Computed values

- In3AlP2As2 (Cm): hybrid DFT (HSE06) computed band gap 1.40 eV
- Ta₂MoS₅Se (Cm), +1.5% [100]/[010] shear strain: DFT-LDA computed band gap 0.00 eV
- ScPtCuTl (F4̄3m): vdW-DF3-opt1 computed band gap 0.00 eV
- Sr₂PdPtAu₂Al₄ (Amm2), cell parameters taken from Ca₂PdPtAu₂Al₄: mTASK computed band gap 0.00 eV